Calculated properties

GGA-PBEsol gives a neutral Co vacancy in CoPt2NiAl4 (space group Amm2) (under +1.5% of biaxial strain in the (001) plane (on the ordered crystal's own axes), 32-atom cell, from the pure elements) an energy of formation of 0.7 eV.

MACE-MPA-0 (machine-learned potential) predicts that NbWTi2O8 (space group Immm) has a frequency of the highest optical mode at Γ in the computed cell of 629.8 cm-1 and a mixing energy relative to WTiO4 and NbTiO4 in the Cmmm structure of 2.087 meV atom⁻¹.

r²SCAN gives TaNb2CN2 (space group Imm2) a N(E) within ~0.2 eV of EF of 0.264 states/eV per atom.

r²SCAN gives the (10-10) surface of In5GaN6 (space group P31m) (10.4 Å film) an ionisation energy of 5.3 eV.

GGA-PBE predicts that an In2Te2S(010) slab (space group Cm) (6.4 Å film) has an average nearest-neighbor distance of 2.588 Å, a geometric slab thickness excluding atomic radii of 7.327 Å and a shortest interatomic distance of 2.393 Å.

SevenNet-0 (machine-learned potential) predicts that Cu2InAlO4 (copper indium aluminum oxide) (space group P-6m2) has a GH of 36.43 GPa, an E_VRH of 100.4 GPa, an elastic stiffness c11 of 164.2 GPa, an elastic stiffness c12 of 85.57 GPa, an elastic stiffness c13 of 104.5 GPa and an elastic stiffness c33 of 442.9 GPa.

LDA predicts that the (010) surface of MnFe3 intermetallic (space group Cmmm) (3.9 Å film) (remark: doubtful) has a N(E) within ~0.2 eV of EF of 1.195 states/eV per atom, a degree of spin polarisation around EF of -6.64 % and a highest spin magnetic moment among all atomic sites of 2.365 μ_B.

rev-vdW-DF2 gives a neutral V_Hf center in HfTaNbC3 (hafnium tantalum niobium carbide) (space group P3m1) (24-atom cell, from the pure elements) (remark: doubtful: it includes the strain energy of another functional's geometry) an energy of formation of 6.7 eV.

GGA-PBEsol gives an O_N center (next to 3 Hf and 3 Nb) in HfNbCrN3 (hafnium niobium chromium nitride) (space group P3m1) (1 in 12) (remark: doubtful: the cells may differ in a second way, such as a distortion that only some of them made, so their differences needn't come from the stated change) a N(E) within ~0.4 eV of EF of 0.372 states/eV per atom, a degree of spin polarisation around EF of -4.73 %, a net spin magnetisation per cell of 8.81 μ_B and a highest spin magnetic moment among all atomic sites of 2.384 μ_B.

r2SCAN+rVV10 gives Pb3Si5 (lead silicide) (space group R3m) (remark: doubtful: it includes the strain energy of another functional's geometry) a formation energy of 0.4 eV atom⁻¹.

GGA-PBE predicts that the (110) surface of Li2PtGa (space group F-43m) (8.5 Å film) (remark: doubtful: it includes the strain energy of another functional's geometry) has a γ_surf of 0.9 J/m2.

GGA-PBEsol predicts that a Sb_Ge center (site 2 of 2) in HfZrGe2O8 (space group I-4) (1 in 4) has a cell parameter a of 4.945 Å, a lattice constant c of 10.50 Å, a mean dopant–neighbour distance over the 4 closest atoms of 2.008 Å and a relative change in mean atomic volume of 3.835 %.

GGA-PBE predicts that a Lu2Si3N4O3(100) slab (space group P-42_1m) (3.8 Å film) has a conduction band minimum below the vacuum level of 2.8 eV.

GGA-PBE predicts that LuScAl2O6 (lutetium scandium aluminum oxide) (space group P-3m1) has a cell parameter a of 3.321 Å, a lattice constant c of 11.62 Å, a ρ_calc of 5.536 g/cc, an average nearest-neighbor distance of 1.937 Å and a Lu–neighbour distance averaged over the 6 closest atoms of 2.211 Å.

GGA-PBEsol predicts that a GeSnSSe(11-20) slab (space group R3m) (8.0 Å film) has an ionisation energy of 4.7 eV.

GGA-PBEsol predicts that an In_Mg center in B1 MgO (1 in 16) (remark: doubtful) has a net spin magnetisation per cell of 0.406 μ_B and a highest spin magnetic moment among all atomic sites of 0.120 μ_B.